Simulation summary

formula; symmetry; case; theory; volume [Å³ per atom]
Ti3MoSi3Ge; Pmm2; +2.4% biaxial strain in the (100) plane; DFT-PBEsol; 15